α-cristobalite SiO2(101) with 4.9 Q³ silanols/nm², B atom (in a molecule with no bond to the surface; bonded to 3 N) of intact adsorbed B(NMe2)3, coverage 0.61 per nm² / r2SCAN+rVV10 / shortest bond length B-N 1.44 Å / longest bond length B-N 1.46 Å / height above the adsorbate-free surface's top heavy atom 2.4 Å